When the Si–Kr pair (neutral atoms, isolated) (zero of energy at infinitely separated atoms, lowest electronic state obtained) is calculated with scalar-relativistic r2SCAN (remark: not checked against measurements), the interaction energy (1.8 Å apart) is 4.679 eV, the interaction energy (2 Å apart) is 2.054 eV, the interaction energy (2.2 Å apart) is 0.844 eV, the interaction energy (2.4 Å apart) is 0.291 eV, the interaction energy (2.6 Å apart) is 0.048 eV and the interaction energy (2.8 Å apart) is -0.050 eV.
We ran r2SCAN+rVV10//rev-vdW-DF2 on MoOI4 adsorbed on the Si-terminated Mo5Si3(110) surface (remark: the same calculation in rev-vdW-DF2 missed its lab check on binding energies; some starts fell apart, so it may be short-lived) and found that its harmonic free energy of adsorption at 10 Pa (200 °C) is -3.36 eV, its harmonic free energy of adsorption at 10 Pa (300 °C) is -3.05 eV and its harmonic free energy of adsorption at 10 Pa (400 °C) is -2.75 eV.
When a Cl atom (bonded to Si; one of 2 alike) of gaseous dichlorodimethylsilane (SiMe2Cl2) (molecule in vacuo) is calculated with r2SCAN+rVV10, the bond length Cl-Si is 2.06 Å.
We ran ωB97M-V/SMD//B3LYP-D4 on H3PO4-mediated Si–O bond hydrolysis in Si(OH)F2–OSi(OH)3 (SiO2 cluster model) in water (associative pathway, 3 additional explicit waters, etchant concentration 1 mol/L) (remark: this method missed its lab check; the change with temperature is unreliable) and found that its Gibbs energy barrier at 80 °C (largest rise from the reactants or any minimum reached first) is 69.9 kJ/mol, its log10 of the Eyring rate per bond in s⁻¹ (80 °C, 1 mol/L of etchant) is 2.5, its Gibbs energy barrier at 160 °C (largest rise from the reactants or any minimum reached first) is 89.3 kJ/mol and its log10 of the Eyring rate per bond in s⁻¹ (160 °C, 1 mol/L of etchant) is 2.2.
When the aqueous-phase complexation reaction Ti(OH)4(H2O)2 + C2H6O2 ⇌ Ti(C2H5O2)(OH)3 + 3 H2O (ligand, in any protonation state: ethylene glycol) is calculated with ωB97M-V/C-PCM//B3LYP-D4 with no outer waters (remark: not checked against measurements, and ωB97M-V/SMD's mean absolute error on binding constants is 8.1 log units), the log10 of the equilibrium constant at 25 °C is 5.1.
When the aqueous [InCl3(H2O)3] complex (distorted octahedral singlet complex) is calculated with B3LYP-D4/C-PCM with no outer waters, the highest harmonic wavenumber is 3809 cm-1.
When a Ta atom (in Cl4Ta; bonded to 4 Cl, and to 4 Mo of the surface) of the adsorbed product of the step TaCl5 → TaCl4* + Cl* on clean (110) surface of molybdenum (adsorption density 0.89 nm⁻²) is calculated with r2SCAN ΔSCF on r2SCAN+rVV10 geometries (remark: not checked against measurements; the product may have lower forms; less sure for a transition metal in a compound), the core-level Ta 4f7/2 binding-energy shift (relative to Ta bonded to 5 Cl in gaseous TaCl5, after adding the adsorbate-free surface's work function) is -5.95 eV, the initial-state part of the Ta 4f7/2 shift (relative to Ta bonded to 5 Cl in gaseous TaCl5, after adding the adsorbate-free surface's work function) is -2.62 eV and the final-state (screening) part of the Ta 4f7/2 shift (relative to Ta bonded to 5 Cl in gaseous TaCl5, after adding the adsorbate-free surface's work function) is -3.33 eV.
We ran harmonic transition-state theory on optB88-vdW//rev-vdW-DF2 on the reaction (Cp)* → CHCHCHCHCH* on Si-terminated TaSi2(10-12) (remark: the same calculation in rev-vdW-DF2 missed its lab check on barriers) and found that its log10 of the forward rate constant in s⁻¹ (200 °C) is 1.6, its log10 of the forward rate constant in s⁻¹ (300 °C) is 3.5, its log10 of the forward rate constant in s⁻¹ (400 °C) is 4.8 and its log10 of the backward rate constant in s⁻¹ (300 °C) is 2.0.